Simulation summary

When NbWSe4 in P-6m2 is calculated with r2SCAN meta-GGA, the width of the clear window above the lowest plasmon is 0.03 eV, the width of the hyperbolic range of photon energy is 0.23 eV, the chroma C* is 8, the lightness L* is 66, the redness a* is -1 and the yellowness b* is -8.
We ran r2SCAN meta-GGA on InZr2Te4 in C2/m and found that its width of the clear window above the lowest plasmon is 0.00 eV, its width of the hyperbolic range of photon energy is 0.22 eV, its chroma C* is 9, its lightness L* is 59.2, its redness a* is 9 and its yellowness b* is 0.0.